First-principles data

Q: What does r²SCAN+D3(BJ) give for Pt1 S2 (R-3m) ((0001) plane strained biaxially by -3.6%, remaining dimensions unchanged)?
A: The strain energy per atom is 42.64 meV atom⁻¹ and the half-trace of the in-plane stress tensor (compression negative) is -10.45 GPa.

Q: What does DFT (PBEsol) give for As2 Cu1 O2 Y2 Zn1 (P-4m2) ((110)-plane biaxial strain: +1.6%)?
A: The wavenumber of the lowest-lying optical phonon at the Brillouin zone centre (negative if imaginary) is 51.96 cm⁻¹.